First-principles data

formula, functional, remark, ΔE of reaction with adsorbates at infinite separation [eV]
C2H2* → CHC* + H* on Ni(111), RPBE//rev-vdW-DF2, not checked against measurements, 0.39